| formula | system | functional | remark | result |
|---|---|---|---|---|
| a free-standing (001) film of 6 cation layers cut from tetragonal (P42/nmc) Hf0.5Zr0.5O2 | indexed on a 3.6 × 3.6 × 5.2 Å cell, Hf and Zr in alternate planes, with 4 H2O taken up on each face per 26 Å² cell | r2SCAN+rVV10 | not checked against measurements; the film left that phase as it relaxed, and what it became depends on the search | average Bader charge per cation in cation layer 1 from each surface, both sides averaged 2.67 e; average Bader charge per cation in cation layer 2 from each surface, both sides averaged 2.67 e; average Bader charge per cation in cation layer 3 from each surface, both sides averaged 2.67 e |
| a free-standing (010) film of 6 cation layers cut from polar orthorhombic (Pca21) HfO2 | polar axis c, with 2 H2O taken up on each face per 26 Å² cell | r2SCAN+rVV10 | not checked against measurements | average Bader charge per cation in cation layer 1 from each surface, both sides averaged 2.66 e; average Bader charge per cation in cation layer 2 from each surface, both sides averaged 2.66 e; average Bader charge per cation in cation layer 3 from each surface, both sides averaged 2.66 e |
| a free-standing (101) film of 8 cation layers cut from polar orthorhombic (Pca21) ZrO2 | polar axis c, with 3 × (O replaced by 2 F) on each face per 37 Å² cell | r2SCAN+rVV10 | not checked against measurements; it may have no barrier to the lower form; only metastable | mean cation Bader charge QB in cation layer 1 from the positively polarised surface 2.72 e; mean cation Bader charge QB in cation layer 2 from the positively polarised surface 2.72 e; mean cation Bader charge QB in cation layer 3 from the positively polarised surface 2.68 e; mean cation Bader charge QB in cation layer 4 from the positively polarised surface 2.68 e; mean cation Bader charge QB in cation layer 5 from the positively polarised surface 2.68 e; mean cation Bader charge QB in cation layer 6 from the positively polarised surface 2.70 e |